DFT results

- manganese metal (Mn) (P4132), (001) facet, 7.4 Å film: MEAM (force field) specific surface energy 1.56 J m⁻²
- AlBAsSb(11-20) surface (R3m), 7.8 Å film: r2SCAN (remark: doubtful: it includes the strain energy of another functional's geometry) specific surface energy 0.22 J m⁻²
- RuPt(11-20) surface (P-6m2), 6.8 Å film: r2SCAN+rVV10 (remark: doubtful: it includes the strain energy of another functional's geometry) specific surface energy 2.82 J m⁻²
- Ti3CN2(10-10) surface (P-3m1), 10.4 Å film: revPBE (remark: doubtful: it includes the strain energy of another functional's geometry) specific surface energy 2.97 J m⁻²
- h-zirconium ruthenium phosphide(10-10) surface, 16.7 Å film: PBEsol specific surface energy 2.59 J m⁻²
- LiInTe2 (P3m1), (11-20) surface, 4.5 Å film: PET-OMat-S (machine-learned potential) specific surface energy 0.17 J m⁻²
- orthorhombic platinum silicide(100) surface (Pnma), 5.6 Å film: PBEsol specific surface energy 1.74 J m⁻²
- NaLaOSe (R3m), (11-20) surface, 10.0 Å film: r2SCAN (remark: doubtful: it includes the strain energy of another functional's geometry) specific surface energy 0.49 J m⁻²